Computed values

## Sn2GeSi5 (Cmm2), neutral silicon-on-germanium antisite defect, cell size N_atoms = 32
PBEsol results
calculated E_LUMO − E_HOMO: 0.124 eV